When vanadium at the Zn position in zinc-blende ZnS (F-43m, no. 216) is calculated with DD-RSH-CAM, the r_min(V–S), charge state q = +1 is 2.31 Å, the off-center displacement of V (charge state +1) is 0.04 Å, the r_min(V–S), charge state q = 0 is 2.39 Å and the off-center displacement of V (charge state 0) is 0.12 Å.
We ran r2SCAN on a pair made of a H interstitial and As on the Ga site in zinc-blende GaAs (total magnetic moment 0 μB for q = +1 and 1 μB for q = 0, metastable configuration at q = +1) (remark: one charge is never the lowest (negative U); such energies were too low in their lab check) and found that its Eem for electron capture at q = +1 (vertical, if radiative) is 0.44 eV, its vertical absorption energy for exciting an electron from the defect at charge 0 to the conduction band is 0.66 eV, its photon energy of vertical emission on hole capture at charge 0, if radiative is 0.30 eV and its optical ionization energy (vertical) for hole detrapping from charge +1 is 0.51 eV.
When a pair made of Sn at the Si position and S at the O position in alpha-quartz SiO2 (P3221, no. 154) (total magnetic moment 1 μB for q = +3 and 0 μB for q = +2, metastable configuration at q = +2) is calculated with r2SCAN (remark: it has rearranged away from the named sites; one charge is never the lowest (negative U); an unsure charge correction), the offset ΔQ of the potential energy curve minima for charge states +3 and +2 is 4.58 amu^½ Å and the maximum atomic displacement between charge states +3 and +2 is 0.29 Å.
When the band of the bend of OH bonded to Hf and Si (the higher in wavenumber of 2 such; one mode per cell) at the reacting site after the step O-H* + Hf(NMe2)4 → O-Hf(NMe2)3* + HNMe2 on fully OH-covered Si-face 4H-SiC(0001) surface (one OH on each surface Si) (cell area 1.0 nm²) is calculated with r2SCAN+rVV10 (remark: not checked against measurements; an idealized termination; the product may have lower forms), the surface-normal component of the infrared intensity per cell is 70 km/mol.
We ran rev-vdW-DF2 on r2SCAN+rVV10 geometries on one H2 molecule in glassy In2O3 (at one cell's bottleneck, in a ring of 4 In and 4 O atoms, centred 1.42 Å from the nearest atom of the undisturbed glass, closest contact H to O 1.79 Å) (remark: not checked against measurements; a learned potential made the glass; for the intact gas, which may also react with the glass) and found that its permeation activation energy EP (maximum along the most favorable pathway through the glass, measured from the free gas) is 1.91 eV and its overall diffusion barrier along the optimal minimum-energy path (MEP) through the glass, referenced to the lowest-energy site is 1.83 eV.
We ran HSE06-D3(BJ)//r2SCAN+rVV10 on the reaction GeH4(g) → GeH3* + H* (dissociative adsorption; GeH3 goes to the In rest atom and H to the In adatom) at an adatom and the nearest rest atom (bare In and bare In) on clean (2×2)-reconstructed InN(0001) with indium adatoms (1.30 nm² surface cell) (remark: not checked against measurements; its electronic state is in doubt; the path was followed in a higher electronic state; the surface has already gained unpaired spins) and found that its adsorption energy before reaction, E(adsorbed) − E(separated) is -0.56 eV.
When a Zn atom (bonded to 3 O and 1 H; to 4 O without the defect; 1.75 Å from the defect) at an O vacancy with one H 3.2 Å away (charge -1; as H on metal; the missing O was bonded to 4 Zn; the metals nearest to the vacant site are Zn at 1.5 Å, Zn at 1.6 Å, Zn at 2.0 Å, Zn at 2.7 Å and Zn at 3.2 Å) in indium zinc oxide (amorphous, 1 In per 3 Zn) is calculated with r2SCAN (remark: not checked against measurements; a learned potential made the glass; it may ionize in a larger cell; metals trap two of the electrons, and in HSE06 such forms are almost never as stable as charge +1; without the cell's charged background, about 0.2 eV higher per unit of positive charge; with the core hole its sign may differ), the ΔEB(Zn 1s, initial state) with respect to the pristine-film Zn average is 0.04 eV and the defect-induced initial-state shift in the Zn 1s binding energy of the same atom is -0.04 eV.
We ran transition-state theory on rev-vdW-DF2//r2SCAN+rVV10 on the reaction SiH2Cl2(g) → SiH2Cl* + Cl* (dissociative adsorption; SiH2Cl goes to the Ga atom and Cl to the N atom) at two top atoms that face each other across a trough (bare Ga and bare N) on bare GaN(10-10) (1.32 nm² surface cell) (remark: r2SCAN+rVV10 missed its lab check on barriers; a lower path may exist) and found that its decadic logarithm of the rate per available site in 1/s, from the gas phase over the barrier, at 1 Torr and 700 °C is -8.6, its decadic logarithm of the rate per available site in 1/s, from the gas phase over the barrier, at 1 Torr and 900 °C is -6.8, its decadic logarithm of the rate per available site in 1/s, from the gas phase over the barrier, at 1 Torr and 1100 °C is -5.5, its log10 of the surface reaction rate constant in s⁻¹, starting from the adsorbed state, at 700 °C is -0.5, its log10 of the surface reaction rate constant in s⁻¹, starting from the adsorbed state, at 900 °C is 1.7 and its log10 of the surface reaction rate constant in s⁻¹, starting from the adsorbed state, at 1100 °C is 3.2.